- 3R-CuO2Y: Boltzmann equation in r2SCAN ratio of coherence conductivity κc to total lattice thermal conductivity κL at 300 K (BTE with the r2SCAN functional) 0.00 %, ratio of maximum to minimum directional lattice thermal conductivity at 300 K from the Boltzmann transport equation with the r2SCAN functional 1.38, lattice thermal conductivity along the least conductive direction at 300 K (BTE, r2SCAN) 18.04 W/m·K, mean relative phonon linewidth at 300 K (r2SCAN) 1.8 %, lattice thermal conductivity (κxx + κyy + κzz)/3 at 300 K (r2SCAN, BTE) 20.30 W/m·K
- monoclinic C3Mg2MnN6 (space group #12): r2SCAN meta-GGA net magnetization 0.0 μB per atom
- tetragonal Ba-Pd compound Ba2Pd (102) surface (space group #141): GGA-PBEsol WF 2.5 eV
- monoclinic strontium silver copper oxide (Sr2AgCuO4) (space group #12): r2SCAN+U net magnetization 0.0 μB per atom
- Rb2K4O (space group P-6m2), (11-20) surface: r2SCAN meta-GGA WF 2.1 eV
- orthorhombic zinc ruthenium telluride (ZnRu2Te5) (space group #44): a search for other structures (r2SCAN+rVV10, from learned potentials' guesses) ΔE from this crystal to the lowest-energy alternative found by structure search -21 meV atom⁻¹
- tetragonal Hf-Bi compound HfBi (space group #129): r2SCAN meta-GGA net magnetization 0.0 μB per atom
- cubic Fe-Co compound FeCo3 (space group #221): r2SCAN meta-GGA net magnetization 2.0 μB per atom
- YAgTe2 (space group P3m1), temperature: 900, bands: hse06, carriers: holes, doping: 19: perturbation theory (r2SCAN) high-frequency dielectric constant used as input to AMSET 8.6
- SrCuPt2O6 (space group Cmmm): r2SCAN+U ΔEf -1.3 eV atom⁻¹
- rhombohedral F21H24N6RhZn6 (space group #148): HSE06 hybrid DFT computed direct gap Eg^dir 4.52 eV, computed band gap with SOC 4.41 eV
- TbScSe2 (space group C2/m): r2SCAN meta-GGA cell volume per atom 22 Å³ per atom
- tetragonal AuCuSiTe4Zn (space group #82), temperature: 600, bands: hse06, carriers: electrons, doping: 19: phonons at Γ and the response to a field (r2SCAN+rVV10) ε_static as supplied to AMSET 14.1, effective PO phonon energy ħω_PO 19 meV
- Si5C2N4 (space group P63cm), (21-30) surface: r2SCAN meta-GGA surface energy σ 3.0 J m-2
- Cu2ZnSnTe2Se2 (space group C2): r2SCAN+rVV10 phonon MFP at 50% of cumulative κL at 300 K from the Boltzmann transport equation with r2SCAN 129.1 nm, 4ph scattering rate Γ_4ph normalised by the total rate for heat-carrying modes at 300 K (BTE with r2SCAN force constants) 14.6 %
- orthorhombic gallium antimonate (GaSbO4) (space group #65), temperature: 300: Boltzmann equation in r2SCAN lattice thermal conductivity (κxx + κyy + κzz)/3 at 300 K (r2SCAN, BTE) 33.05 W/m·K, lattice thermal conductivity along the least conductive direction at 300 K (BTE, r2SCAN) 18.82 W/m·K, ratio of maximum to minimum directional lattice thermal conductivity at 300 K from the Boltzmann transport equation with the r2SCAN functional 2.37, mean relative spectral width of the phonon modes at 300 K from Boltzmann transport theory at the r²SCAN level 0.92 %, ratio of coherence conductivity κc to total lattice thermal conductivity κL at 300 K (BTE with the r2SCAN functional) 0.72 %